Computed values

* CsRbSnTeS<sub>2</sub> (space group C2/m, no. 12): r2SCAN + SOC valence-band spin splitting Δ<sub>v</sub> 0.00 meV, k-linear spin-splitting coefficient of the valence band 0.00 eV Å, CB spin splitting 0.00 meV, conduction-band spin-splitting constant α 0.00 eV Å
* PbAl<sub>2</sub>O<sub>4</sub> (space group Ama2, no. 40): r2SCAN + SOC valence-band spin splitting Δ<sub>v</sub> 0.00 meV, CB spin splitting 9 meV, conduction-band spin-splitting constant α 0.20 eV Å
* K<sub>2</sub>GeSe<sub>2</sub>S (space group P-1, no. 2): r2SCAN + SOC valence-band spin splitting Δ<sub>v</sub> 0.00 meV, k-linear spin-splitting coefficient of the valence band 0.00 eV Å, CB spin splitting 0.00 meV, conduction-band spin-splitting constant α 0.00 eV Å
* AgZn<sub>2</sub>GaO<sub>4</sub> (space group I-42m, no. 121): r2SCAN + SOC valence-band spin splitting Δ<sub>v</sub> 45 meV, CB spin splitting 0.00 meV
* TlAgCeBr<sub>6</sub> (space group P-31c, no. 163): r2SCAN + SOC valence-band spin splitting Δ<sub>v</sub> 0.00 meV, k-linear spin-splitting coefficient of the valence band 0.00 eV Å, CB spin splitting 0.00 meV, conduction-band spin-splitting constant α 0.00 eV Å
* LiAgZn₂F₆ (space group C2/c, no. 15): r2SCAN + SOC valence-band spin splitting Δ<sub>v</sub> 0.00 meV, k-linear spin-splitting coefficient of the valence band 0.00 eV Å, CB spin splitting 0.00 meV, conduction-band spin-splitting constant α 0.00 eV Å
* Li<sub>8</sub>As<sub>2</sub>Po (space group Immm, no. 71): r2SCAN + SOC valence-band spin splitting Δ<sub>v</sub> 0.00 meV, k-linear spin-splitting coefficient of the valence band 0.00 eV Å, CB spin splitting 0.00 meV, conduction-band spin-splitting constant α 0.00 eV Å
* LiCa3SbO6 (space group R-3c): r2SCAN + SOC valence-band spin splitting Δ<sub>v</sub> 0.00 meV, k-linear spin-splitting coefficient of the valence band 0.00 eV Å, CB spin splitting 0.00 meV, conduction-band spin-splitting constant α 0.00 eV Å